Relaxed structures from a DFT study of Cd on Al's site at the P core of the 30° Shockley partial in AlP (F-43m)

They can include metastable forms and reference structures, such as a clean host or a free molecule. Learned potentials proposed many of the starting structures, and made any amorphous part.

The defect in the dipole's cell (Al287CdP288, charge +1), relaxed in r2SCAN:
576
Lattice="20.7067 -18.9869 0.9243 19.6401 18.9869 -0.847 0 0 15.4947" pbc="T T T"
P 12.065 9.088 -0.367
Al 14.318 9.861 -0.251
Al 27.742 9.872 -0.303
P 16.598 5.921 -0.199
P 23.319 5.915 -0.164
Al 18.835 6.701 -0.167
Al 25.542 6.71 -0.22
P 18.814 9.073 -0.185
P 25.518 9.072 -0.227
Al 21.05 9.859 -0.179
P 14.344 12.243 -0.233
Al 16.597 13.023 -0.159
Al 23.285 13.02 -0.177
P 21.158 2.753 -0.08
Al 16.651 3.549 -0.131
Al 23.378 3.548 -0.105
P 21.053 12.23 -0.15
P 16.657 15.4 -0.077
P 23.307 15.389 -0.108
Al 18.913 16.203 -0.054
Al 14.684 0.383 0.024
Al 21.284 0.386 0.047
P 19.062 -0.399 0.059
P 16.963 -3.554 0.202
Al 19.188 -2.766 0.169
Al 25.952 -2.772 0.23
Al 12.563 -2.811 0.261
P 28.293 -6.704 0.373
Al 10.362 -6.069 0.448
P 30.559 -3.48 0.367
Al 30.539 -5.891 0.46
P 10.4 -3.754 0.451
P 8.103 -6.765 0.572
Al 5.886 -2.787 0.683
Al 32.839 -2.795 0.746
P 5.896 -0.405 0.794
Al 3.753 0.431 0.903
P 39.799 -0.407 1.016
P 33.095 -0.41 1.062
Al 37.59 0.401 1.07
P 4.08 2.785 1.149
Al 6.368 3.542 1.218
P 6.418 5.921 1.32
Al 31.103 0.645 1.45
Al 33.372 3.65 1.374
P 33.361 5.994 1.439
Al 8.681 6.686 1.496
P 9.195 -0.623 1.603
P 10.999 2.863 1.561
P 31.129 2.93 1.581
P 13.227 5.941 1.644
Al 28.881 6.763 1.605
P 28.874 9.115 1.621
Al 10.94 9.887 1.552
Al 13.241 3.563 1.706
P 26.671 5.938 1.715
Al 15.466 6.714 1.725
P 15.453 9.089 1.698
Al 24.396 9.856 1.717
P 24.391 12.219 1.744
P 17.79 2.757 1.828
P 24.504 2.757 1.84
Al 20.019 3.544 1.843
Al 26.703 3.577 1.762
P 19.961 5.913 1.779
Al 22.191 6.702 1.77
P 22.167 9.069 1.755
Al 17.696 9.865 1.75
P 17.711 12.239 1.779
Al 19.953 13.027 1.797
P 20.003 15.4 1.875
Al 22.243 16.204 1.855
P 15.713 -0.397 2.038
P 22.439 -0.407 1.988
P 29.123 -0.39 1.979
Al 17.929 0.39 1.99
Al 24.653 0.393 1.967
P 18.095 -16.214 2.111
Al 20.336 -15.413 2.077
P 20.332 -3.558 2.111
Al 15.841 -2.762 2.141
Al 22.563 -2.775 2.117
Cd 11.434 0.426 2.097
P 20.395 -13.042 2.159
Al 22.64 -12.254 2.169
Al 15.957 -12.224 2.212
P 15.948 -9.865 2.245
P 22.659 -9.879 2.2
Al 18.181 -9.078 2.202
Al 24.905 -9.097 2.244
P 18.155 -6.712 2.19
P 24.899 -6.717 2.221
Al 20.388 -5.927 2.175
P 13.628 -3.568 2.239
P 27.115 -3.547 2.205
Al 13.676 -5.93 2.27
Al 27.143 -5.931 2.289
Al 9.211 -2.885 2.29
Al 29.364 -2.769 2.256
P 29.404 -9.906 2.381
Al 11.471 -9.099 2.374
P 11.456 -6.745 2.409
P 31.665 -6.701 2.428
Al 6.977 -5.984 2.518
Al 33.926 -5.951 2.619
P 6.989 -3.632 2.569
Al 7.239 0.375 2.591
P 33.973 -3.563 2.697
Al 36.249 -2.791 2.786
P 2.741 -0.407 2.86
Al 0.537 0.403 2.912
P 36.418 -0.41 2.977
Al 34.237 0.447 3.034
P 7.539 2.706 3.135
P 34.402 2.8 3.299
Al 32.25 6.755 3.402
Al 9.824 3.479 3.453
Al 29.978 3.662 3.541
P 9.805 5.88 3.473
P 30.009 6.001 3.529
P 12.064 9.081 3.512
Al 12.059 6.686 3.558
P 25.524 9.085 3.646
Al 14.314 9.864 3.623
Al 27.749 9.89 3.566
P 14.336 12.249 3.644
P 14.392 2.746 3.685
P 27.816 2.789 3.711
Al 16.636 3.535 3.744
P 16.592 5.911 3.676
P 23.321 5.92 3.707
Al 18.831 6.697 3.71
Al 25.542 6.722 3.654
P 18.816 9.071 3.689
Al 21.053 9.861 3.696
P 21.067 12.235 3.724
Al 16.59 13.023 3.715
Al 23.302 13.03 3.696
P 21.159 2.755 3.788
Al 23.374 3.554 3.767
P 16.642 15.401 3.797
P 23.357 15.406 3.765
Al 18.896 16.2 3.82
P 19.09 -0.405 3.919
P 25.775 -0.409 3.931
Al 21.3 0.389 3.905
Al 27.957 0.441 3.887
P 21.431 -16.211 4.009
Al 23.684 -15.416 4.02
Al 19.2 -2.771 4.04
Al 14.549 0.38 3.972
Al 17.006 -15.403 4.062
P 17.045 -13.035 4.138
P 23.751 -13.043 4.109
Al 19.285 -12.244 4.103
P 19.293 -9.874 4.136
Al 21.533 -9.088 4.134
P 21.516 -6.716 4.119
Al 17.033 -5.929 4.129
Al 23.756 -5.937 4.144
P 16.98 -3.565 4.07
P 23.707 -3.563 4.074
Al 25.943 -2.779 4.113
Al 26.005 -12.264 4.172
P 26.032 -9.883 4.193
Al 14.831 -9.087 4.193
P 14.808 -6.729 4.19
Al 12.513 -2.797 4.199
P 12.371 -0.475 4.225
P 12.603 -9.886 4.279
Al 28.282 -9.099 4.296
P 28.291 -6.705 4.251
Al 10.307 -5.906 4.328
Al 30.538 -5.9 4.341
P 10.259 -3.51 4.333
P 30.556 -3.488 4.258
P 8.097 -6.739 4.443
Al 5.962 -2.794 4.545
Al 32.835 -2.788 4.633
P 6.224 -0.418 4.63
Al 3.966 0.391 4.757
P 33.068 -0.398 4.944
P 39.73 -0.409 4.889
Al 37.525 0.404 4.945
P 4.118 2.763 5.015
Al 6.389 3.533 5.065
P 6.426 5.914 5.184
Al 33.363 3.647 5.275
P 33.357 5.992 5.328
Al 8.679 6.693 5.369
Al 10.94 9.887 5.427
Al 31.096 0.647 5.481
P 10.982 2.671 5.492
P 31.117 2.935 5.474
P 13.199 5.894 5.522
Al 28.874 6.769 5.479
P 28.87 9.118 5.485
Al 13.237 3.508 5.595
P 26.664 5.942 5.586
Al 15.448 6.688 5.596
Al 22.196 6.702 5.645
P 15.442 9.069 5.568
P 22.17 9.07 5.63
Al 17.688 9.855 5.621
Al 24.4 9.858 5.593
P 17.709 12.232 5.647
P 24.394 12.222 5.623
P 17.801 2.757 5.697
P 24.491 2.758 5.711
Al 20.028 3.545 5.715
Al 26.688 3.582 5.651
P 19.967 5.914 5.652
Al 19.951 13.024 5.666
P 20.005 15.399 5.737
Al 22.246 16.208 5.713
Al 17.975 0.392 5.845
Al 24.615 0.393 5.843
P 15.777 -0.41 5.868
P 22.41 -0.411 5.861
P 29.096 -0.401 5.858
P 18.078 -16.215 5.987
Al 20.323 -15.413 5.952
P 20.387 -13.043 6.033
Al 22.632 -12.25 6.043
P 20.328 -3.562 5.99
Al 15.859 -2.776 6.003
Al 22.556 -2.778 5.994
Al 15.953 -12.226 6.092
P 15.945 -9.866 6.125
P 22.655 -9.877 6.073
Al 18.179 -9.081 6.079
Al 24.901 -9.098 6.12
P 18.152 -6.715 6.069
P 24.895 -6.719 6.095
Al 13.69 -5.967 6.14
Al 20.385 -5.931 6.051
P 13.656 -3.615 6.098
P 27.106 -3.551 6.084
Al 11.271 0.366 6.119
Al 11.469 -9.107 6.215
P 11.459 -6.754 6.212
Al 27.139 -5.934 6.168
Al 29.354 -2.775 6.15
P 29.404 -9.902 6.258
P 31.665 -6.703 6.307
Al 6.982 -5.985 6.402
Al 9.21 -2.89 6.4
Al 33.921 -5.939 6.498
P 6.983 -3.628 6.48
P 33.962 -3.55 6.585
Al 36.24 -2.786 6.665
P 2.763 -0.399 6.657
Al 0.548 0.403 6.732
Al 7.13 0.411 6.701
P 36.39 -0.408 6.865
Al 34.193 0.43 6.978
P 7.505 2.75 7.031
P 9.218 -0.584 7.097
P 34.391 2.79 7.189
P 9.808 5.867 7.335
Al 32.236 6.773 7.286
Al 9.809 3.472 7.351
Al 29.968 3.678 7.439
P 29.995 6.02 7.4
Al 12.058 6.684 7.434
P 12.064 9.077 7.385
Al 27.743 9.873 7.441
P 16.597 5.918 7.547
Al 25.542 6.712 7.536
P 25.519 9.075 7.522
Al 14.315 9.859 7.493
P 14.341 12.243 7.51
P 14.428 2.75 7.564
P 27.806 2.788 7.577
Al 16.662 3.548 7.616
P 23.32 5.915 7.584
Al 18.836 6.7 7.582
P 18.814 9.072 7.562
Al 21.051 9.858 7.569
P 21.055 12.229 7.597
Al 16.594 13.023 7.585
Al 23.288 13.019 7.57
P 23.31 15.389 7.639
P 21.159 2.753 7.667
Al 23.378 3.549 7.651
P 16.655 15.4 7.662
Al 18.91 16.203 7.688
P 19.075 -0.403 7.811
P 25.733 -0.408 7.786
Al 14.705 0.395 7.8
Al 21.292 0.386 7.794
Al 27.915 0.431 7.751
P 21.436 -16.214 7.872
Al 16.99 -15.41 7.942
Al 23.691 -15.419 7.878
P 23.701 -3.567 7.947
Al 19.196 -2.771 7.918
P 12.546 -0.451 7.934
P 17.043 -13.042 8.014
P 23.751 -13.047 7.973
Al 26.007 -12.274 8.039
Al 19.28 -12.249 7.979
P 19.293 -9.879 8.009
Al 21.531 -9.092 8.009
P 21.515 -6.722 7.992
Al 17.028 -5.929 8.008
Al 23.753 -5.939 8.018
P 16.972 -3.562 7.952
Al 12.567 -2.824 8.038
Al 25.933 -2.773 7.989
P 26.031 -9.891 8.065
Al 14.824 -9.088 8.075
P 14.801 -6.729 8.078
P 28.289 -6.709 8.127
P 30.558 -3.49 8.136
P 12.585 -9.856 8.155
Al 28.279 -9.1 8.172
Al 10.365 -6.075 8.195
Al 30.536 -5.894 8.217
P 10.401 -3.753 8.203
P 8.105 -6.763 8.316
Al 5.889 -2.794 8.424
Al 32.828 -2.732 8.523
P 5.933 -0.412 8.55
P 39.786 -0.406 8.745
Al 3.777 0.425 8.653
Al 37.571 0.398 8.799
P 32.971 -0.358 8.857
P 4.087 2.781 8.896
Al 6.369 3.545 8.962
P 6.418 5.921 9.067
Al 33.312 3.631 9.154
P 33.354 5.983 9.195
Al 8.681 6.677 9.243
P 11.024 2.711 9.349
P 31.084 2.925 9.325
Al 10.939 9.884 9.301
P 9.252 -0.596 9.371
P 13.211 5.911 9.394
Al 28.876 6.776 9.359
P 15.446 9.075 9.442
P 28.871 9.126 9.366
Al 13.267 3.535 9.467
Al 26.717 3.567 9.54
P 19.965 5.914 9.527
P 26.672 5.933 9.465
Al 15.458 6.697 9.471
Al 22.196 6.703 9.521
P 22.171 9.071 9.504
Al 17.691 9.859 9.496
Al 24.401 9.861 9.468
P 17.708 12.234 9.523
P 24.398 12.227 9.493
Al 19.95 13.025 9.542
P 17.798 2.757 9.577
P 24.508 2.758 9.593
Al 20.028 3.544 9.594
P 20.001 15.399 9.617
Al 22.241 16.204 9.601
P 22.43 -0.41 9.739
P 29.001 -0.423 9.655
Al 17.953 0.392 9.744
Al 24.637 0.392 9.727
Al 20.327 -15.417 9.821
P 15.736 -0.401 9.791
Al 11.36 0.382 9.757
P 18.087 -16.219 9.855
P 20.389 -13.046 9.905
Al 22.633 -12.258 9.915
P 22.653 -9.884 9.947
P 18.158 -6.719 9.939
Al 20.389 -5.932 9.923
P 20.333 -3.564 9.861
Al 15.858 -2.769 9.891
Al 22.561 -2.778 9.868
Al 31.054 0.652 9.915
Al 15.947 -12.235 9.965
P 15.949 -9.876 9.995
Al 18.18 -9.085 9.95
Al 24.897 -9.102 9.991
P 24.889 -6.726 9.968
Al 13.683 -5.943 10.023
Al 27.129 -5.936 10.038
P 13.643 -3.577 9.995
P 27.089 -3.562 9.954
Al 29.324 -2.749 9.999
P 29.405 -9.914 10.128
Al 11.472 -9.099 10.125
Al 9.231 -2.899 10.056
P 11.459 -6.745 10.158
P 31.667 -6.705 10.178
Al 6.986 -5.978 10.265
P 7 -3.615 10.315
Al 33.926 -5.946 10.362
P 33.981 -3.565 10.436
Al 7.238 0.393 10.368
Al 36.253 -2.786 10.53
P 2.74 -0.407 10.597
Al 0.534 0.403 10.643
P 36.452 -0.414 10.713
Al 34.243 0.378 10.789
P 7.54 2.716 10.886
P 34.392 2.761 11.044
Al 9.828 3.455 11.228
P 9.814 5.856 11.206
Al 32.242 6.759 11.153
Al 30.027 3.692 11.302
P 29.997 6.034 11.282
Al 12.06 6.681 11.311
P 12.064 9.074 11.258
Al 27.751 9.892 11.317
P 14.403 2.749 11.445
P 16.591 5.911 11.423
Al 25.549 6.72 11.405
P 18.815 9.072 11.436
P 25.527 9.085 11.395
Al 14.315 9.857 11.368
Al 21.052 9.863 11.443
P 14.339 12.24 11.383
Al 23.301 13.032 11.444
P 21.166 2.756 11.541
P 27.858 2.763 11.459
Al 16.649 3.537 11.496
Al 23.384 3.552 11.522
P 23.326 5.919 11.457
Al 18.832 6.698 11.457
P 21.065 12.237 11.47
Al 16.59 13.02 11.46
P 16.645 15.397 11.54
P 23.354 15.408 11.512
Al 27.965 0.382 11.628
Al 18.896 16.199 11.564
P 19.108 -0.406 11.671
P 25.754 -0.407 11.687
Al 14.537 0.385 11.692
Al 21.315 0.39 11.664
P 21.43 -16.212 11.75
Al 16.981 -15.417 11.806
Al 23.682 -15.416 11.764
P 16.989 -3.567 11.82
P 23.701 -3.567 11.825
Al 19.208 -2.773 11.79
P 12.276 -0.407 11.804
P 17.043 -13.046 11.886
P 23.749 -13.043 11.853
Al 26.002 -12.261 11.918
Al 19.279 -12.25 11.85
P 19.292 -9.879 11.885
P 26.032 -9.88 11.938
Al 14.835 -9.093 11.941
Al 21.531 -9.092 11.882
P 14.817 -6.737 11.935
P 21.514 -6.72 11.868
Al 17.039 -5.932 11.877
Al 23.753 -5.939 11.893
Al 12.497 -2.771 11.914
Al 25.934 -2.772 11.862
P 12.606 -9.881 12.028
Al 28.281 -9.09 12.037
P 28.295 -6.698 11.992
P 30.572 -3.464 11.987
Al 10.311 -5.911 12.079
Al 30.54 -5.874 12.08
P 10.261 -3.513 12.093
P 8.097 -6.734 12.193
Al 5.959 -2.79 12.297
Al 32.867 -2.763 12.376
P 6.21 -0.414 12.38
Al 3.951 0.395 12.502
Al 31.134 0.652 12.522
P 39.748 -0.411 12.628
Al 37.549 0.4 12.679
P 33.199 -0.43 12.759
P 4.113 2.765 12.761
Al 6.382 3.537 12.824
P 6.424 5.919 12.927
Al 33.348 3.64 13.004
P 33.367 5.991 13.069
Al 8.678 6.701 13.1
P 10.975 2.682 13.25
P 31.142 2.906 13.211
Al 28.877 6.776 13.23
P 28.87 9.125 13.24
Al 10.94 9.893 13.169
P 13.199 5.895 13.272
P 26.672 5.931 13.335
Al 15.448 6.689 13.347
P 15.442 9.069 13.316
Al 24.399 9.857 13.34
P 17.802 2.759 13.448
Al 13.236 3.51 13.356
Al 26.72 3.565 13.377
P 19.967 5.915 13.399
Al 22.196 6.703 13.391
P 22.169 9.07 13.376
Al 17.688 9.855 13.369
P 17.707 12.232 13.395
P 24.391 12.221 13.371
Al 19.95 13.025 13.413
P 24.511 2.758 13.465
Al 20.029 3.547 13.464
P 20.002 15.399 13.485
Al 22.242 16.209 13.462
P 15.768 -0.406 13.583
P 22.426 -0.408 13.626
P 29.214 -0.349 13.571
Al 17.969 0.393 13.576
Al 24.637 0.392 13.604
P 18.083 -16.216 13.725
Al 20.323 -15.412 13.695
P 20.331 -3.56 13.742
Al 15.852 -2.772 13.741
Al 22.561 -2.776 13.744
P 20.39 -13.041 13.778
Al 15.956 -12.224 13.836
Al 22.633 -12.247 13.79
P 22.658 -9.874 13.821
Al 18.182 -9.079 13.827
P 18.156 -6.713 13.82
P 24.902 -6.714 13.842
Al 20.388 -5.929 13.8
P 13.648 -3.604 13.808
P 27.123 -3.539 13.821
Al 11.234 0.363 13.831
P 15.95 -9.864 13.874
Al 24.905 -9.093 13.867
Al 13.688 -5.958 13.868
Al 27.146 -5.921 13.907
Al 29.363 -2.709 13.857
P 29.404 -9.897 13.991
Al 11.47 -9.105 13.962
P 11.461 -6.754 13.961
P 31.666 -6.697 14.045
Al 6.978 -5.987 14.154
Al 33.929 -5.956 14.241
P 6.973 -3.631 14.23
Al 9.195 -2.886 14.156
P 33.985 -3.577 14.319
Al 36.255 -2.788 14.412
P 2.749 -0.398 14.401
Al 0.541 0.405 14.481
Al 7.117 0.414 14.454
P 36.469 -0.416 14.625
Al 34.288 0.43 14.667
P 9.19 -0.594 14.834
P 7.501 2.757 14.777
P 34.418 2.79 14.916
Al 32.243 6.777 15.016
Al 9.799 3.522 15.102
Al 30.005 3.666 15.127
P 9.798 5.909 15.062
P 30.009 6.01 15.149
Al 12.058 6.696 15.183
P 14.422 2.749 15.315
P 27.838 2.79 15.329
Al 28.001 0.433 15.448
P 12.569 -0.487 15.537
P 25.803 -0.402 15.547
P 21.433 -16.211 15.617
Al 23.688 -15.416 15.626
Al 17.009 -15.405 15.683
P 23.753 -13.043 15.719
Al 19.288 -12.244 15.725
P 21.522 -6.715 15.741
P 23.715 -3.559 15.696
P 17.052 -13.037 15.759
Al 26.01 -12.271 15.788
P 19.299 -9.874 15.758
P 26.035 -9.887 15.811
Al 14.824 -9.076 15.817
Al 21.537 -9.087 15.757
P 14.795 -6.715 15.817
Al 17.024 -5.921 15.752
Al 23.761 -5.933 15.765
P 12.587 -9.853 15.901
Al 28.284 -9.098 15.914
